DFT results

P at the Σ7 (321)[1̄11] symmetric tilt grain boundary in bcc W, W-site substitution at the site of greatest compression, GB area per solute 0.94 nm² by r2SCAN (remark: this method missed its lab check) → solute binding energy relative to a substitutional site in bulk W, negative if bound -1.96 eV